tantalum niobium nitride Ta2NbN3 (space group R32, #155), +1.6% biaxial strain in the (10-10) plane, other dimensions held
functional: r²SCAN
lowest optical phonon frequency at Γ (imaginary shown as negative): 207.6 1/cm